Simulation summary

According to r²SCAN, niobium diffusion via vacancies in Ti2AlC (space group P63/mmc) (on Al's site, paired with a vacancy of Al) (remark: this method missed its lab check; an upper bound) has a diffusion activation energy at constant vacancy concentration of 0.65 eV.

According to ωB97M-V/SMD//B3LYP-D4, H3O⁺-mediated Si–O bond hydrolysis in Si(OSiH3)F2–OSiH3 (SiO2 cluster model) in aqueous solution (no further explicit waters, etchant at 1 mol/L, associative path) (remark: this method missed its lab check; the change with temperature is unreliable; with so few waters the barrier may be far off) has an activation free energy at 80 °C (largest rise from the reactants or any earlier minimum) of 109.9 kJ mol⁻¹, a log10 of the pseudo-first-order Eyring rate constant per bond in s⁻¹ at 80 °C and 1 mol/L etchant of -3.4, an activation free energy at 160 °C (largest rise from the reactants or any earlier minimum) of 120.4 kJ mol⁻¹ and a log10 of the pseudo-first-order Eyring rate constant per bond in s⁻¹ at 160 °C and 1 mol/L etchant of -1.6.

At the HSE06 on r²SCAN geometries level, a Zn atom (bonded to 4 O at 1.98 to 2.08 Å) in gallium zinc oxide (amorphous, 1 Ga per 5 Zn) (defect-free, quenched sample 6) (remark: such values missed their lab check; a learned potential made the glass) shows a C_Q(⁶⁷Zn) of -14.3 MHz.

According to r²SCAN molecular dynamics, the recoil ejection of GeBr2 from the surface of initially bare Ge(100), with buckled dimers (p(2×2)), then modified (added Br: 12.5 per nm²) (kick along the outward normal to the group GeBr2 as a whole, which has 2 Ge-Ge bonds to the surface and whose Ge lies 1.57 Å below the highest atom, 1.28 nm² cell at 0 K, one trajectory after a recoil of 3.29 eV) has a maximum restoring force on GeBr2 of 1.88 eV/Å, a vertical displacement of GeBr2 at maximum force of 0.780 Å, an ejection angle from the surface normal as the GeBr2 clears the surface of 32 deg, a parallel kinetic energy E∥ of GeBr2 on clearing the surface of 0.11 eV, an internal (rotational + vibrational) kinetic energy of the ejected GeBr2 as it comes clear of 0.07 eV and an Ek(slab) when the GeBr2 gets clear of the surface of 0.48 eV.

According to rev-vdW-DF2, the surface reaction CH3NC(CH3)NCH2_ads → CH3NC(CH3)NCH_ads + H_ads on single-crystal Cu(111) has a C–H distance in the transition state, breaking bond of 1.72 Å, an imaginary frequency of the transition state (magnitude, rigid slab) of 992 cm^-1, a Q_ads^TS (Bader, net) of -0.65 e and a ZPVE correction to the forward barrier height of -0.17 eV.

At the r²SCAN level, interstitial boron diffusion in Pd2Si (dipalladium silicide) (space group P-62m) (remark: not checked against measurements) shows an activation barrier for 3D migration neglecting zero-point vibrational energy of 1.25 eV and a ZPE-corrected migration barrier for 3D diffusion of 1.25 eV.

At the PBEsol ΔSCF on r²SCAN+rVV10 geometries level, an F atom (bonded to Xe, and to Hf of the surface) of intact adsorbed XeF2 on fluorinated monoclinic HfO2(-111) with a surface F density of 18.3 × 10¹⁴ cm⁻² (coverage 0.76 per nm²) (remark: its lab check passed, but had no case like this; the surface is metastable, as it has a lower form; a bond of the surface opens) shows a F 1s BE (vs. E_vac of the adsorbate-free surface, one-point calibration to experiment) of 692.23 eV.

According to r²SCAN ΔSCF, a scandium dopant on a boron site in zinc-blende boron monoarsenide (charge 0, atom: B with 4 As at 2.04 to 2.11 Å and 1 Sc at 2.67 Å, 2.7 Å from the defect) (remark: such values missed their lab check, which had only other elements; one k-point can split like atoms by about 0.3 eV) has a change in boron 1s binding energy from its perfect-crystal value of 0.22 eV, a B 1s initial-state CLS vs. defect-free bulk of 0.29 eV and a screening contribution to the B 1s binding-energy shift with respect to the pristine crystal of -0.07 eV.

According to rev-vdW-DF2, the band of the Ru-C stretch of CH bonded to two C and Ru (mixed with the antisymmetric Ru-C stretch of C bonded to two C and three Ru; one mode per cell) at the reacting site after the step RuCp2 → C10H9Ru* + H* (RuCp2 dissociates at a C-H bond of a ring) on (2×2)-O/Ru(0001), 0.25 ML in hcp hollow sites (1.0 nm² cell) (remark: such values missed their lab check in r2SCAN+rVV10; the product may have lower forms) has a harmonic vibrational wavenumber ν̃ of 449 cm^-1.

At the HSE level, a defect pair of hydrogen in an interstitial position and a manganese dopant on a gallium site in wurtzite gallium mononitride (space group P63mc) (charge 0, spin 5/2, about C3v symmetry, nucleus: N with 1 H at 1.01 Å and 3 Ga at 1.95 Å, 2.92 Å from the atom with the most spin) shows a ¹⁴N principal hyperfine coupling constant (smallest in magnitude) of 1.42 MHz, a ¹⁴N HFC principal value Aii (second largest in magnitude) of 1.42 MHz, a largest-magnitude principal value of the ¹⁴N hyperfine tensor of 3.62 MHz and a core-polarization contribution to the ¹⁴N isotropic hyperfine coupling constant of -0.57 MHz.

At the LC-ωPBE-D3(BJ)/SMD//B3LYP-D4 level, Si–N bond cleavage in SiF3-N(CH3)SiH3 (a cluster model of SiCN) by HF together with H3O⁺ in aqueous solution (3 further explicit waters, etchant at 1 mol/L, its parts already together, an alternative to the lowest path found, associative path) (remark: this method missed its lab check; rough, as a constrained structure stands in for a saddle; ωB97M-V's Si-N barriers are far below those from measured etch rates) shows an activation free energy at 25 °C (largest rise from the reactants or any earlier minimum) of 55.7 kJ mol⁻¹.

According to r²SCAN, an O atom (bonded to 1 In and 2 Ga; to 3 Ga without the defect; 3.27 Å from the defect) at an O vacancy holding one H (charge -1; as H on metal; the missing O was bonded to 3 Ga; nearest metals Ga at 1.5 Å, Ga at 2.1 Å, Ga at 2.4 Å, Ga at 3.7 Å and Ga at 3.8 Å) in amorphous phase of In-Ga-Zn-O with 1:4:1 cation stoichiometry (remark: not checked against measurements; a learned potential made the glass; metals trap two of the electrons, and in HSE06 such forms are almost never as stable as charge +1; without the cell's charged background, about 0.2 eV higher per unit of positive charge; with the core hole its sign may differ) has an O 1s binding energy shift in the initial-state approximation, relative to the O mean in the pristine film of -0.20 eV and an initial-state oxygen 1s core-electron binding energy minus that of the same atom without the defect of -0.29 eV.